Computed values

Calculations on the Co_Ni defect in AlNi (#166) (site fraction 1/16) with PBE+rVV10L yield an electronic DOS in a window of about ±0.4 eV centered on the Fermi energy of 0.552 states/eV per atom.

Experimentally, bulk BaSe (NaCl type, Fm-3m) has a smallest direct gap of 3.66 eV (single crystal, 2 K, direct gap at X point). With PBE0@PBE, we obtain for the (0 0 1) face of NaCl-type BaSe (13.3 Å thick layer) a computed smallest valence-to-conduction band gap at the same k-point of 3.523 eV.

Experiment gives bulk Sb2Se3 (orthorhombic, Pnma) a band gap of 1.2 eV. Calculations on a 2D sheet of Sb2Se3 (#62) (number of layers: 3) with HSE06@PBE yield a computed bandgap energy of 1.22 eV.

With LDA (VWN), we obtain for the (1 0 0) face of AuCa3 (#62) (7.8 Å thick layer) (remark: doubtful: it includes the strain energy of another functional's geometry) a surface formation energy of 0.63 J m⁻².

With SCAN, we obtain for the (110) surface of half-Heusler TaFeSb (F-43m) (6.3 Å film) (remark: doubtful) a vacuum work function of 4.24 eV.

Calculations on ordered Sn0.5Si2.5C (#8) with PET-OMAD-S (machine-learned potential) yield a formation energy per atom of 0.28 eV atom⁻¹.

Calculations on the Si_P defect (site 2 of 4) in Ga2In3P4As (#8) (site fraction 1/12) with PBE yield a unit-cell edge length a of 7.129 Å, a cell length b of 4.118 Å, a unit-cell parameter c of 17.09 Å, an avg. dopant–NN distance (4 neighbors) of 2.495 Å and a volumetric strain based on volume per atom of 0.053 %.

Calculations on WMo2Si6 (C222) with PBE yield a formation energy per atom of -0.40 eV atom⁻¹.